Calculated properties

Task: estimate the DFT (r2SCAN) result for Ni4Pt4Mn (I4/mmm).
Answer: density of states N(E) averaged over approximately EF ± 0.2 eV 0.843 states/eV per atom, degree of spin polarisation around EF -42.92 % and maximum site-projected spin moment 3.673 μ_B

Task: estimate the DFT (r2SCAN) result for L12-ordered AgCu3.
Answer: density of states N(E) averaged over approximately EF ± 0.2 eV 0.296 states/eV per atom, GH 48.80 GPa, VRH-averaged elastic modulus E 131.5 GPa, C11 180.1 GPa, C12 125.7 GPa and C44 72.15 GPa

Task: estimate the DFT (r2SCAN) result for Al4Pd2CaSrSi2 (C2) (+2.4% biaxial strain in the (100) plane).
Answer: density of states N(E) averaged over approximately EF ± 0.2 eV 0.261 states/eV per atom and direction-averaged in-plane stress σip (positive for tension) 3.342 GPa

Q: What does DFT (r2SCAN) give for Ru4W3Ta2 (P-3m1)?
A: The density of states N(E) averaged over approximately EF ± 0.2 eV is 0.995 states/eV per atom.

Task: estimate the DFT (PBEsol) result for Co4Pt5 (I4/mmm).
Answer: density of states N(E) averaged over approximately EF ± 0.2 eV 0.951 states/eV per atom, degree of spin polarisation around EF -48.96 % and maximum site-projected spin moment 1.943 μ_B

Q: What does DFT-LDA give for Mo2B (P-31m)?
A: The density of states N(E) averaged over approximately EF ± 0.2 eV is 0.539 states/eV per atom.

Task: estimate the GW (G0W0 from PBE) result for hcp Li.
Answer: density of states N(E) averaged over approximately EF ± 0.2 eV 0.506 states/eV per atom and ⟨vF⟩ 7.606 10⁵ m/s

Q: What does DFT (r2SCAN) give for WCrCo (Imma)?
A: The density of states N(E) averaged over approximately EF ± 0.2 eV is 0.946 states/eV per atom.

Task: estimate the DFT (r2SCAN) result for Ag4Sr (I4/mmm) (-0.8% biaxial strain in the (100) plane).
Answer: density of states N(E) averaged over approximately EF ± 0.2 eV 0.339 states/eV per atom, strain energy Es 0.266 meV per atom and direction-averaged in-plane stress σip (positive for tension) -0.267 GPa

Q: What does optB88-vdW give for CuV7 (I4/mmm)?
A: The density of states N(E) averaged over approximately EF ± 0.2 eV is 1.273 states/eV per atom.

Q: What does hybrid DFT (HSE06) give for Hg3Zn2SeTe4 (Immm)?
A: The density of states N(E) averaged over approximately EF ± 0.2 eV is 0.304 states/eV per atom.

Q: What does mBEEF give for CuGdSi (P63/mmc) (-4.5% biaxial strain in the (10-10) plane)?
A: The density of states N(E) averaged over approximately EF ± 0.2 eV is 0.306 states/eV per atom, the degree of spin polarisation around EF is 51.48 % and the maximum site-projected spin moment is 6.912 μ_B.

Task: estimate the DFT (r2SCAN) result for Ni5Rh4Ru (P3m1) (+0.75% biaxial strain in the (0001) plane).
Answer: density of states N(E) averaged over approximately EF ± 0.2 eV 1.343 states/eV per atom, degree of spin polarisation around EF -36.31 %, maximum site-projected spin moment 1.003 μ_B, strain energy Es 1.979 meV per atom and direction-averaged in-plane stress σip (positive for tension) 3.275 GPa

Q: What does hybrid DFT (HSE06) give for GdNiO2 (P4/mmm) (at 8 GPa)?
A: The density of states N(E) averaged over approximately EF ± 0.2 eV is 0.076 states/eV per atom, the degree of spin polarisation around EF is 78.23 % and the maximum site-projected spin moment is 6.977 μ_B.

Task: estimate the DFT (PBEsol) result for ScSmSi (I4/mmm) (+2.4% biaxial strain in the (100) plane, other dimensions held).
Answer: density of states N(E) averaged over approximately EF ± 0.2 eV 4.169 states/eV per atom, degree of spin polarisation around EF 91.04 %, maximum site-projected spin moment 5.480 μ_B, strain energy Es 10.46 meV per atom and direction-averaged in-plane stress σip (positive for tension) 2.945 GPa

Q: What does LAK give for W3Mo3Pt2 (P-4m2) (+2.4% biaxial strain in the (001) plane, other dimensions held)?
A: The density of states N(E) averaged over approximately EF ± 0.2 eV is 0.747 states/eV per atom.

Task: estimate the DFT-LDA result for V2CaO6 (P4/mmm) (on the lattice of CaTa2O6).
Answer: density of states N(E) averaged over approximately EF ± 0.2 eV 0.234 states/eV per atom

Task: estimate the WC result for Ag2S (C2/m) (on the lattice of In2S).
Answer: density of states N(E) averaged over approximately EF ± 0.2 eV 0.155 states/eV per atom

Q: What does SCAN+rVV10 give for In4BN2As3 (R3m)?
A: The density of states N(E) averaged over approximately EF ± 0.2 eV is 0.144 states/eV per atom.

Task: estimate the BLYP result for Sc3CP (Cmcm).
Answer: density of states N(E) averaged over approximately EF ± 0.2 eV 0.885 states/eV per atom

Q: What does DFT (r2SCAN) give for delafossite CoPdO2 (R-3m)?
A: The density of states N(E) averaged over approximately EF ± 0.2 eV is 0.133 states/eV per atom.

Task: estimate the DFT (r2SCAN) result for W2Co3Ag3 (Amm2) (at 5 GPa).
Answer: density of states N(E) averaged over approximately EF ± 0.2 eV 0.948 states/eV per atom

Task: estimate the TM result for Sc4In3Te (Cmmm).
Answer: density of states N(E) averaged over approximately EF ± 0.2 eV 0.676 states/eV per atom

Q: What does DFT (PBEsol) give for In3BN2P2 (P3m1)?
A: The density of states N(E) averaged over approximately EF ± 0.2 eV is 0.110 states/eV per atom.

Q: What does SCAN+rVV10 give for NiCoTa (Cmcm)?
A: The density of states N(E) averaged over approximately EF ± 0.2 eV is 0.691 states/eV per atom.

Q: What does rSCAN give for Pd7Sb (Fm-3m)?
A: The density of states N(E) averaged over approximately EF ± 0.2 eV is 1.154 states/eV per atom.

Task: estimate the r²SCAN+rVV10 result for Ni2CaSb2 (P4/nmm).
Answer: density of states N(E) averaged over approximately EF ± 0.2 eV 0.530 states/eV per atom

Q: What does OFR2 give for ZrTaSn2O6 (R3m)?
A: The density of states N(E) averaged over approximately EF ± 0.2 eV is 0.489 states/eV per atom.

Q: What does v2-sregTM give for SnTe (Pm-3m) (at 4 GPa)?
A: The density of states N(E) averaged over approximately EF ± 0.2 eV is 0.652 states/eV per atom and the ⟨vF⟩ is 8.445 10⁵ m/s.

Q: What does AM05 give for CoMoTi2 (Fm-3m)?
A: The density of states N(E) averaged over approximately EF ± 0.2 eV is 1.002 states/eV per atom and the ⟨vF⟩ is 3.048 10⁵ m/s.

Task: estimate the DFT (r2SCAN) result for AlTiO3 (R-3).
Answer: density of states N(E) averaged over approximately EF ± 0.2 eV 0.387 states/eV per atom, degree of spin polarisation around EF 100 % and maximum site-projected spin moment 0.857 μ_B

Task: estimate the DFT (r2SCAN) result for Al2Mn3PdZr2 (P3m1) (no spin).
Answer: density of states N(E) averaged over approximately EF ± 0.2 eV 0.970 states/eV per atom and E − EFM (FM-initialized reference) 848.3 meV per Mn atom